Q: What does HSE06-D3(BJ) on r²SCAN+rVV10 geometries give for AbC CbA-stacked bilayer PtSe2 with antiparallel layer orientation (-4% in-plane biaxial strain, sites labeled bottom to top, uppercase for anions and lowercase for cations) (remark: not checked against measurements; sensitive to the layer spacing, which this method didn't relax)?
A: The energy relative to AbC AcB stacking is 164.33 meV per unit cell.

Q: What does rev-vdW-DF2 give for antiparallel bilayer ZrSe2 halfway between the AbC AcB and AbC BaC stackings (+4% in-plane biaxial strain, sites labeled bottom to top, uppercase for anions and lowercase for cations) (remark: not checked against measurements; sensitive to the choice of valence shells)?
A: The energy relative to AbC AcB stacking is 14.26 meV per unit cell and the interlayer spacing between the facing atomic planes is 3.164 Å.

Task: estimate the rev-vdW-DF2 result for an antiparallel bilayer of HfSe2 midway between AbC AcB and AbC BaC stacking (at -2% biaxial strain, sites lettered from the bottom, anions in capitals) (remark: not checked against measurements; rough, as the gap is nearly or fully closed; sensitive to the choice of valence shells).
Answer: energy relative to AbC AcB stacking 12.69 meV per unit cell and interlayer spacing between the facing atomic planes 3.185 Å

Q: What does HSE06-D3(BJ) on r²SCAN+rVV10 geometries give for an antiparallel bilayer of SnSe2 on HfSe2 midway between AbC AcB and AbC BaC stacking (site letters run upward, cations lowercase and anions uppercase, layers constrained to equal in-plane lattice constants) (remark: not checked against measurements; sensitive to the layer spacing, which this method didn't relax)?
A: The energy relative to AbC AcB stacking is 30.92 meV per unit cell.

Q: What does LDA give for an AbC BaC-stacked antiparallel heterobilayer of HfSe2 on ZrSe2 (site letters run upward, cations lowercase and anions uppercase, layers constrained to equal in-plane lattice constants) (remark: not checked against measurements; rough, as the gap is nearly or fully closed)?
A: The energy relative to AbC AcB stacking is 4.14 meV per unit cell, the interlayer spacing between the facing atomic planes is 2.961 Å, the electrostatic potential step (vacuum above minus below) is -74.5 mV, the interlayer shear mode of rigid layers is 12.1 cm-1 and the interlayer breathing mode of rigid layers is 31.7 cm-1.

Task: estimate the LDA result for AbC CbA-stacked bilayer SnSe2 with antiparallel layer orientation (+2% in-plane biaxial strain, sites labeled bottom to top, uppercase for anions and lowercase for cations) (remark: not checked against measurements).
Answer: energy relative to AbC AcB stacking 138.10 meV per unit cell and interlayer spacing between the facing atomic planes 3.745 Å

Task: estimate the rev-vdW-DF2 result for AbC CbA-stacked bilayer HfS2 with antiparallel layer orientation (-4% in-plane biaxial strain, sites labeled bottom to top, uppercase for anions and lowercase for cations) (remark: not checked against measurements; sensitive to the choice of valence shells).
Answer: energy relative to AbC AcB stacking 58.48 meV per unit cell and interlayer spacing between the facing atomic planes 3.441 Å

Task: estimate the optB86b-vdW result for an antiparallel bilayer of PtSe2 on SnS2 in AbC CbA stacking (site letters run upward, cations lowercase and anions uppercase, layers constrained to equal in-plane lattice constants) (remark: not checked against measurements; sensitive to the choice of valence shells).
Answer: energy relative to AbC AcB stacking 89.35 meV per unit cell and interlayer spacing between the facing atomic planes 3.659 Å

Task: estimate the r²SCAN+rVV10 result for an antiparallel bilayer of PtS2 midway between AbC AcB and AbC BaC stacking (at +4% biaxial strain, sites lettered from the bottom, anions in capitals) (remark: not checked against measurements).
Answer: energy relative to AbC AcB stacking 27.42 meV per unit cell and interlayer spacing between the facing atomic planes 2.941 Å

Task: estimate the rev-vdW-DF2 result for an antiparallel bilayer of SnS2 on ZrS2 in AbC CbA stacking (sites lettered from the bottom, anions in capitals, strained to a common lattice) (remark: not checked against measurements; sensitive to the choice of valence shells).
Answer: energy relative to AbC AcB stacking 75.54 meV per unit cell and interlayer spacing between the facing atomic planes 3.539 Å

Q: What does r²SCAN+rVV10 give for an antiparallel bilayer of PtS2 on HfS2 with its upper layer shifted 7/12 of the cell's long diagonal from AbC CbA stacking (sites lettered from the bottom, anions in capitals, strained to a common lattice, AbC AcB is at 1/3) (remark: not checked against measurements)?
A: The energy relative to AbC AcB stacking is 17.29 meV per unit cell, the interlayer spacing between the facing atomic planes is 3.105 Å and the electrostatic potential step (vacuum above minus below) is -114.7 mV.

Q: What does r²SCAN+rVV10 give for an antiparallel bilayer of SnS2 on HfS2 midway between AbC AcB and AbC BaC stacking (site letters run upward, cations lowercase and anions uppercase, layers constrained to equal in-plane lattice constants) (remark: not checked against measurements)?
A: The energy relative to AbC AcB stacking is 18.26 meV per unit cell, the interlayer spacing between the facing atomic planes is 3.186 Å and the electrostatic potential step (vacuum above minus below) is 8.2 mV.

Task: estimate the LDA result for antiparallel bilayer SnS2 halfway between the AbC AcB and AbC BaC stackings (-4% in-plane biaxial strain, sites labeled bottom to top, uppercase for anions and lowercase for cations) (remark: not checked against measurements).
Answer: energy relative to AbC AcB stacking 16.04 meV per unit cell and interlayer spacing between the facing atomic planes 3.020 Å

Task: estimate the optB86b-vdW result for an antiparallel bilayer of PtSe2 on HfSe2 in AbC CbA stacking (site letters run upward, cations lowercase and anions uppercase, layers constrained to equal in-plane lattice constants) (remark: not checked against measurements; sensitive to the choice of valence shells).
Answer: energy relative to AbC AcB stacking 88.42 meV per unit cell and interlayer spacing between the facing atomic planes 3.647 Å